Calculations on a surface Zn atom (bonded to 5 O, and to Cl of the adsorbate; 1.0 Å below the adsorbate-free surface's top heavy atom) beside intact adsorbed BCl3 on hydroxylated wurtzite ZnO(0001) surface with 5.6 OH per nm² in bridge sites (0.92 nm⁻² coverage) with r2SCAN ΔSCF on r2SCAN+rVV10 geometries (remark: its lab check passed, but had no case like this; the slab has an unscreened polarization field; at best metastable, as a reacted form is lower; a bond of the surface opens) yield a final-state term of ΔEB(Zn 2p3/2) relative to the substrate peak of 0.43 eV.